- bare Ru(0001), reaction Hf(NMe2)4 → Hf(NMe2)3* + NMe2* (Hf(NMe2)4 = tetrakis(dimethylamido)hafnium) at a full inhibitor layer of acetic acid (bound by AcOH → C2H3O2* + ½ H2; 7.6 per nm²), less one molecule per cell,, 1.57 nm² cell, gas at 10 Pa: transition-state theory on rev-vdW-DF2//r2SCAN+rVV10 (remark: not checked against measurements; a surface atom is drawn up, over an unknown barrier; from a constrained structure, not a true saddle; the final products' energy is unknown; with estimated vibrations) log10(r_net / s⁻¹) per site at 150 °C, competing reactions neglected -62.9, log10(r_net / s⁻¹) per site at 250 °C, competing reactions neglected -52.2, log10(r_net / s⁻¹) per site at 350 °C, competing reactions neglected -44.8